r²SCAN gives PaRuGa2 (space group P21/m) a bulk resistivity times mean free path along the axis where the product is largest of 31.1 ×10⁻¹⁶ Ω m².

r2SCAN shifted to the HSE06 gap with spin–orbit coupling predicts that LiZn2InTe4 (space group I-42m) has a zero-frequency electronic refractive index of 2.68, an electronic dielectric constant of 7.18, an index of refraction at 589 nm of 3.07, a static electronic birefringence of 0.000, an optical birefringence at 589 nm of 0.003 and a direct absorption edge (α = 1 μm⁻¹) of 2.04 eV.

r2SCAN+rVV10 gives CmOBr (space group P4/nmm) a total magnetization of 0.00 μB per formula unit.

r²SCAN predicts that LaPd2Ag (space group Pmmn) has a 5d-projected electron count per La site in the occupied bands of 2.1, a barycentre of the filled part of the La 5d band referenced to the Fermi energy of -2.60 eV, a 4f-projected electron count per La site in the occupied bands of 0.2, a barycentre of the filled part of the La 4f band referenced to the Fermi energy of -2.56 eV, a 4d-projected electron count per Pd site in the occupied bands of 9.3 and a barycentre of the filled part of the Pd 4d band referenced to the Fermi energy of -2.86 eV.

r2SCAN+rVV10 gives C18H10FeN4 (space group P-1) an electron effective mass of 28.00 m₀.

r²SCAN gives Sc4Pt2Cu (space group R-3m) a Sc–Pt nearest-neighbor distance of 2.78 Å and a Sc–Cu nearest-neighbor distance of 2.82 Å.

r2SCAN+rVV10 predicts that PdAlTe4 (space group C2/m) has a hyperbolic window width of 0.00 eV and a mean imaginary part of the interband dielectric function from 800 to 2500 nm of 41.

r²SCAN predicts that KLi2ScCl6 (space group R3) has a Li–Cl nearest-neighbor distance of 2.44 Å, a Sc–Cl nearest-neighbor distance of 2.50 Å and a K–Cl nearest-neighbor distance of 2.98 Å.